Simulation summary

r²SCAN predicts that the (10-10) surface of Pd2AgZn6 (P-62m) (12.8 Å film) has a work function φ of 4.62 eV.

rVV10 gives a sheet of NiPSe3 (C2/m) (1 layer) (remark: not the ground state) a work function φ of 5.04 eV.

r²SCAN gives a (100) slab of Ni5Pd2Co2 (film thickness ~10 Å, plane indexed on the ordered lattice, Pt replacing the outermost Co atoms) a work function φ of 5.06 eV.

MGGAC gives a free-standing 2D crystal of MoZrS2Te2 (Cm, No. 8) (2-layer slab) (remark: doubtful) a work function φ of 6.12 eV.

HSE03 gives the (11-20) surface plane of V2NbC2 (R-3m, No. 166) (thickness t = 9.0 Å) a work function φ of 3.58 eV.

HSE gives the (010) surface of WMo2Ge6 (Immm) (12.3 Å film) a work function φ of 4.48 eV.

r²SCAN predicts that the (001) surface plane of ordered Ta0.25Nb0.75O2 (Immm, No. 71) (thickness t = 7.0 Å) (remark: doubtful: the cell may not be fully relaxed) has a work function φ of 4.24 eV.

r2SCAN+SOC predicts that the (001) surface of RuRh2 (I4/mmm) (5.7 Å film) has a work function φ of 4.70 eV.

GGA-PBEsol predicts that the (10-10) surface plane of CoTi6Se2 (P-62m, No. 189) (thickness t = 5.9 Å) has a work function φ of 3.80 eV.

HSE predicts that the (110) surface plane of Al2RhIr (Fm-3m, No. 225) (thickness t = 8.4 Å) has a work function φ of 4.97 eV.

SOGGA predicts that a (100) film of CaPtAl (about 7 Å thick, with Si for the outermost Al) has a work function φ of 4.05 eV.

r²SCAN predicts that the (110) surface plane of GaCu2Mn (Fm-3m, No. 225) (thickness t = 8.3 Å) has a work function φ of 4.56 eV.

GGA-PBEsol predicts that the (111) surface plane of Co6Ta2B (Fm-3m, No. 225) (thickness t = 4.2 Å) has a work function φ of 5.25 eV.

GGA-PBEsol gives the (10-10) surface plane of AlGa2Pd4Ca (R-3m, No. 166) (thickness t = 6.2 Å) a work function φ of 4.00 eV.

r²SCAN gives the (100) surface plane of Cu5Co2 (C2/m, No. 12) (thickness t = 8.2 Å) a work function φ of 4.62 eV.

GGA-PBEsol gives a (111) slab of Cu2P (roughly 12 Å in thickness, outermost Cu sites occupied by Au) (remark: doubtful) a work function φ of 4.65 eV.

GGA-PBEsol gives a (001) slab of In2Ag3Au4 (film thickness ~8 Å, plane indexed on the ordered lattice, Ni replacing the outermost Ag atoms) a work function φ of 4.41 eV.

DFT-LDA gives the (110) surface plane of InNbTi2 (Fm-3m, No. 225) (thickness t = 9.2 Å) a work function φ of 4.20 eV.

vdW-DF-cx gives the (10-11) surface plane of Cu3Ag2 (R-3m, No. 166) (thickness t = 7.0 Å) a work function φ of 4.25 eV.

HSE gives the (010) surface plane of Zr3N2 (Immm, No. 71) (thickness t = 9.0 Å) a work function φ of 3.06 eV.

TM gives the (100) surface plane of InAg2Au (I4/mmm, No. 139) (thickness t = 8.2 Å) a work function φ of 4.41 eV.

HSE predicts that the (10-10) surface plane of Ti3N (R-3c, No. 167) (thickness t = 4.4 Å) has a work function φ of 3.26 eV.

r²SCAN predicts that the (100) surface plane of RhFeBaP2 (I-4m2, No. 119) (thickness t = 7.7 Å) has a work function φ of 3.69 eV.

HSE12s predicts that the (10-10) surface plane of SnCu2Zr (P6_3/mmc, No. 194) (thickness t = 3.7 Å) has a work function φ of 3.71 eV.